Simulation summary

r²SCAN predicts that the (201) surface of Sm2Pd5Cu5 in Cmmm has a surface energy of 1.5 J/m^2. r2SCAN+rVV10 predicts that the (110) surface of Sc6Pd7Al16 in Fm-3m has a surface energy of 1.6 J/m^2. r²SCAN gives the TbPdAs (101) surface in Pnma, No. 62 a surface energy of 1.3 J/m^2. r²SCAN predicts that the (211) surface of NiSi3P4 in I-42m (no spin) (remark: may be polar) has a surface energy of 1.0 J/m^2. GGA-PBEsol gives the Sc$_{2}$Zr$_{3}$N$_{4}$ (10$\bar{1}$4) surface in P$\bar{3}$m1, No. 164 a surface energy of 1.7 J/m^2. r2SCAN+rVV10 predicts that the γ-InSe (0001) surface in R3m, No. 160 has a surface energy of 0.1 J/m^2. r²SCAN predicts that the Mg$_{3}$Al$_{4}$Hf(HPO$_{4}$)$_{4}$(PO$_{4}$)$_{4}$·8H$_{2}$O (100) surface in P1, No. 1 (remark: perhaps lowered by a distortion) has a surface energy of 0.6 J/m^2. r²SCAN predicts that the Lu$_{12}$Y$_{11}$MoO$_{26}$(O$_{2}$)$_{11}$ (001) surface in Cm, No. 8 has a surface energy of 1.0 J/m^2. r²SCAN gives the Hf$_{2}$Si (332) surface in I4/mcm, No. 140 a surface energy of 2.4 J/m^2. r²SCAN gives the (001) surface of CeCoAl in C2/m (no spin) a surface energy of 1.3 J/m^2. r²SCAN predicts that the AuPN$_{2}$ (101) surface in I$\bar{4}$2d, No. 122 (remark: perhaps lowered by a distortion) has a surface energy of 0.6 J/m^2. r²SCAN predicts that the Fe$_{6}$CoSi (01$\bar{1}$2) surface in R$\bar{3}$m, No. 166 has a surface energy of 2.6 J/m^2. r2SCAN+rVV10 gives the Zn$_{2}$GaBi$_{5}$ (130) surface in Cm, No. 8 a surface energy of 0.5 J/m^2. r²SCAN predicts that the Ca$_{2}$NBr (10$\bar{1}$4) surface in R$\bar{3}$m, No. 166 has a surface energy of 0.5 J/m^2. r²SCAN gives the Fe$_{4}$Ni$_{5}$ (110) surface in I4/mmm, No. 139 a surface energy of 2.6 J/m^2. r²SCAN predicts that the Ba$_{7}$TiW$_{8}$O$_{32}$ (1$\bar{1}$1) surface in P1, No. 1 has a surface energy of 0.5 J/m^2. r²SCAN predicts that the (0001) surface of GaAlO3 in R32 has a surface energy of 1.5 J/m^2. r²SCAN gives the D022 NbAl$_{3}$ (101) surface a surface energy of 2.1 J/m^2. r²SCAN gives the Ni$_{7}$Si$_{16}$As (100) surface in Fm$\bar{3}$m, No. 225 (ISPIN = 1) a surface energy of 1.0 J/m^2. r2SCAN+rVV10 gives the CdBe$_{4}$Te$_{5}$ (120) surface in I$\bar{4}$, No. 82 a surface energy of 0.5 J/m^2. r²SCAN predicts that the (211) surface of ThIr3 in Pm-3m has a surface energy of 1.8 J/m^2. r²SCAN gives the Y$_{2}$Co$_{3}$Si (10$\bar{1}$7) surface in R$\bar{3}$m, No. 166 a surface energy of 1.3 J/m^2. r²SCAN gives the Mg$_{8}$Hg$_{3}$ZnS$_{12}$ (3$\bar{1}$2) surface in P1, No. 1 a surface energy of 0.6 J/m^2. r²SCAN predicts that the (001) surface of Zr6ON2 in Pnnm has a surface energy of 1.9 J/m^2. r2SCAN+rVV10 predicts that the (221) surface of Cu2HgSnTe3S in Cm has a surface energy of 0.5 J/m^2. r2SCAN+rVV10 predicts that the (111) surface of pyrochlore Y2Ti2O7 in Fd-3m has a surface energy of 1.4 J/m^2. r2SCAN+rVV10 predicts that the (001) surface of Ag2MgSnSe4 in I-42m has a surface energy of 0.3 J/m^2. r²SCAN predicts that the HfVN$_{2}$ (10$\bar{1}$2) surface in P6$_{3}$/mmc, No. 194 has a surface energy of 1.4 J/m^2. r²SCAN gives the (021) surface of Rh6AgIn5 in Cmmm a surface energy of 1.7 J/m^2. r²SCAN predicts that the (01-12) surface of Mg2Co3Si in R-3m has a surface energy of 1.8 J/m^2. r²SCAN gives the Ti$_{2}$AuBe$_{2}$ (001) surface in P4/mbm, No. 127 a surface energy of 2.4 J/m^2. r²SCAN predicts that the (013) surface of Mn3FeGe2 in Amm2 has a surface energy of 1.2 J/m^2.